(101) surface of α-cristobalite SiO2 with 4.9 Q³ silanols/nm², band of the symmetric N-C stretch of CH3 bonded to N (3 modes per cell) at the reacting site after the step Zn-O-H* + Hf(NMe2)4 → Zn-O-Hf(NMe2)3* + HNMe2 (earlier: ZnMe2 binds at O-H and loses Me as CH4, then H2O replaces the grafted group's Me with OH, releasing CH4), simulation cell of 1.6 nm² | DFT-PBEsol (remark: not checked against measurements; the product may have lower forms; rough, from few k-points) | IR intensity per cell summed over both in-plane directions: 280 km/mol